Calculated properties

Within DFT-PBEsol, KYF4 (space group R-3m) is found to have an electron effective mass of 0.56 m₀.
A neutral V_P center (site 3 of 3) in Ga2BP3 (space group Cc) (36-atom cell, chemical potentials of the pure elements) was studied in PET-OMat-S (machine-learned potential), where its formation energy equals 3.28 eV.
Within SevenNet-0 (machine-learned potential), Cs2Ni2PdSe4 (space group C2/m) is found to have a B0 of 17 GPa.
A N_O center (next to 4 Be) in Be3CuO4 (space group Amm2) (site fraction 1/16) was studied in DFT-PBE, where its electronic DOS in a window of about ±0.4 eV centered on the Fermi energy equals 0.326 states/eV per atom, its DOS spin polarization near EF equals -51.16 %, its net spin magnetic moment per cell equals 4.961 Bohr magnetons and its largest on-site spin moment equals 0.652 Bohr magnetons.
A neutral V_Hf center in HfSSe (space group P3m1) (biaxial ε∥ = +1.5% on (0001), 27 atoms/cell) was studied in PBE0@PBE, where its computed largest energy gap near the Fermi level equals 2.605 eV and its computed HOMO-LUMO energy gap ΔEHL equals 2.605 eV.
Within DFT-PBE, the (100) InGa4P5 surface (space group Imm2) (7.9 Å thin film) is found to have an E_vac − E_CBM of 4.02 eV.
The (11-20) surface of L11 NiCu (space group R-3m) (7.4 Å film) was studied in DFT (LDA), where its WF equals 4.86 eV.
The (100) surface of Ga3Al2P4As (space group Imm2) (3.9 Å film) was studied in HSE06@PBE, where its E_vac − E_CBM equals 3.45 eV.
Within DFT (r2SCAN), the (0001) ScSn3 surface (space group P63/mmc) (11.3 Å thin film) is found to have a mean nearest-neighbour distance of 3.118 Å, a z_max − z_min of the slab's atomic positions of 8.629 Å and a minimum atomic pair distance r_min of 3.095 Å.
Within r2SCAN+rVV10, a neutral Se_Mo center (next to 6 Se) in MoSeTe (space group P-6m2) (supercell of 24 atoms) (remark: doubtful) is found to have a net spin magnetic moment per cell of 0.222 Bohr magnetons and a largest on-site spin moment of 0.097 Bohr magnetons.
The (100) surface of InGa2N3 (space group Cmc21) (5.0 Å film) was studied in TPSS, where its E_vac − E_CBM equals 4.62 eV.
A 2D slab of boron arsenide (space group P-6m2) (2-layer-thick film) was studied in HSE06@PBE (remark: doubtful: the k-mesh, or the interpolation on it, may be too coarse), where its ionization potential equals 5.21 eV.
The (11-20) surface of BAlAsSb (space group R3m) (3.8 Å film) was studied in HSEsol, where its ionization potential equals 5.76 eV.
Within DFT (r2SCAN), the (110) surface of MgO (space group Fm-3m) (14.9 Å film) is found to have an ionization potential of 4.83 eV. Experiment gives MgO (Fm-3m) an ionisation energy of 6.7 eV (MIES).
the (11-20) sodium yttrium chloride surface (space group R-3) (14.1 Å thin film) was studied in HSE06@PBE, where its computed band gap Eg equals 6.07 eV.
Within PET-OMat-S (machine-learned potential), a neutral Pt_Mn center in Cu3Au-type MnPt3 (Mn-rich limit, 32-atom supercell) is found to have a formation energy of 2.07 eV.